Calculated properties

- YCuTe2 (C2/m): DFT-HSE06 average nearest-neighbor distance at the 2-coordinate Te site 2.641 Å